Computed values

According to HISS, the (110) face of RbNa2Bi [Fm-3m] (film thickness 8.5 Å) has an ionisation energy of 3.32 eV.
At the GGA-PBEsol level, Gd at the Hf position (8-fold site) in Hf5Si3 [P6_3/mcm] (on 1 of 20 sublattice sites) shows a ΔE_sub of 1.22 eV.
According to r2SCAN+D3(BJ)-ATM, the (001) face of WAg [Cmme] (film thickness 9.3 Å) (remark: doubtful: it includes the strain energy of another functional's geometry) has an E_surf of 1.35 J m⁻².
At the GGA-PBEsol level, Pd4Cu3Ga2 [P-3m1] shows a heat of formation of -0.42 eV/atom.
At the LDA level, the (11-20) face of SrPtAl2 [R-3m] (film thickness 10.8 Å) shows a workfunction of 3.91 eV.
At the r2SCAN+D3(BJ) level, a neutral In-on-Al antisite in In5Al2As7 [I-4m2] (28-atom supercell, referenced to the pure elements) shows an E_f of 0.40 eV.
According to OFR2, a neutral Ni-on-Bi antisite in NiPtBi2O8 [P2/m] (24-atom cell, from the pure elements) (remark: doubtful: it includes the strain energy of another functional's geometry) has an E_f of 1.97 eV.
At the HSE level, Sr2Ag [C2/m] shows a DOS near EF (about ±0.2 eV) of 0.632 states/eV per atom.
At the TM level, Pb2HfRuO6 [I4/m] shows a DOS near EF (about ±0.2 eV) of 0.296 states/eV per atom, a spin polarization near the Fermi level of -99.71 % and a largest single-site spin moment (m_max) of 1.362 μ_B.
According to optB88-vdW, Al at the Ge position in SrAuCuGe2 [I-4m2] (on 1 of 10 sublattice sites) (remark: doubtful: it includes the strain energy of another functional's geometry) has a ΔE_sub of -0.23 eV.
According to SOGGA, Pt3PdNi2Si6 [Pmm2] has a heat of formation of -0.65 eV/atom.
According to LDA, the (110) face of Sr2RuH6 [Fm-3m] (film thickness 8.0 Å) has an electron affinity (EA) of 1.99 eV.
At the r²SCAN level, the (010) face of Ag2SnSe3 [Cmc2_1] (film thickness 11.0 Å) shows an electron affinity (EA) of 4.78 eV.
According to r²SCAN, the (001) surface of Ti2In [Cmcm] (12.0 Å film) has an average nearest-neighbor distance ⟨dNN⟩ of 2.821 Å, a film thickness (nucleus to nucleus) of 9.908 Å and a shortest interatomic distance of 2.779 Å.
At the r²SCAN level, Ru substituting for In in InNbO4 [P2/c] (1 in 4) shows a total magnetic moment per cell of 1 μ_B and a largest single-site spin moment (m_max) of 0.712 μ_B.
According to r²SCAN, the (101) face of TaIr2 [I4_1/amd] (film thickness 7.7 Å) has a workfunction of 4.56 eV.
At the r2SCAN+SOC level, Re substituting for Nb in cubic perovskite BaNbO3 [Pm-3m] (1 in 8) (remark: doubtful) shows a DOS near EF (about ±0.4 eV) of 0.248 states/eV per atom.
At the r²SCAN level, Sn at the Al position (site 3 of 4) in Ga2Al4P5As [Cm] (on 1 of 12 sublattice sites) (remark: doubtful) shows a ΔE_sub of 2.40 eV.
At the r²SCAN level, a slab cut parallel to the (100) plane of CaFe2SiP (slab thickness of about 8 Å) (remark: doubtful) shows a workfunction of 3.85 eV.
According to HSE, the (100) face of CaRh2GaSi [P4/nmm] (film thickness 4.1 Å) has a workfunction of 3.88 eV.
According to mBEEF, the (11-20) surface of Rb4BeP2 [R-3m] (14.4 Å film) has an ionisation energy of 2.61 eV.
At the GGA-PBEsol level, the (110) surface of MnNi2Al3 [P4/mmm] (4.0 Å film) shows a DOS near EF (about ±0.2 eV) of 0.653 states/eV per atom, a spin polarization near the Fermi level of -18.75 % and a largest single-site spin moment (m_max) of 3.103 μ_B.
At the HSE level, a neutral Mn vacancy defect (10-fold site) in BaSr2Mn2Si4O14 [C2] (46-atom supercell, referenced to the pure elements) shows an E_f of 7.99 eV.
At the r2SCAN+D3(BJ) level, a neutral Hf vacancy in HfTiSnS6 [P3m1] (36-atom cell) (remark: doubtful: the moment doesn't fit the electron count, so bands are partly filled on this k-mesh) shows a total magnetic moment per cell of 3.778 μ_B and a largest single-site spin moment (m_max) of 0.549 μ_B.
According to sX-LDA, a neutral As-on-In antisite (site 4 of 6) in In6P3AsSb2 [Pm] (24-atom cell) (remark: doubtful) has a total magnetic moment per cell of 0.250 μ_B and a largest single-site spin moment (m_max) of 0.042 μ_B.
According to MACE-MPA-0 (machine-learned potential), LaY3Lu4O12 [Pm] has a highest zone-center phonon frequency of the computed cell of 617.5 cm^-1 and a ΔH_mix relative to LaLuO3 (Pnma) and YLuO3 (Pnma) of 5.114 meV per atom.
At the HSE level, Ga at the In position in CaInO2Cl [C2/m] (on 1 of 6 sublattice sites) shows a calculated width of the largest electronic gap close to EF of 4.442 eV and a calculated gap between the highest occupied and lowest unoccupied levels of 4.442 eV.
At the r²SCAN level, a neutral Si-on-Ti antisite (site 1 of 2) in Ti2VSi3 [Amm2] (calculated in a cell of 36 atoms) shows a mean outward relaxation of the nearest neighbours around the defect of -0.022 Å and a max. displacement of host atoms of 0.207 Å.
At the MS0 level, a neutral Zn vacancy defect (site 6 of 7) in CdZn7O8 [P3m1] (64-atom supercell, referenced to the pure elements) (remark: doubtful: it includes the strain energy of another functional's geometry) shows an E_f of 5.29 eV.
According to r²SCAN, the (100) face of uranium boron carbide [Cmcm] (film thickness 3.6 Å) has a calculated energy band gap of 0.00 eV.
At the GGA-PBEsol level, CsGeBiBr6 [P312] shows an average electronic part of the relative permittivity of 3.826 and a polarization-averaged long-wavelength refractive index of 1.956.
At the TM level, the (001) face of Ru5AuGa6 [Immm] (film thickness 12.7 Å) shows a calculated energy band gap of 0.00 eV.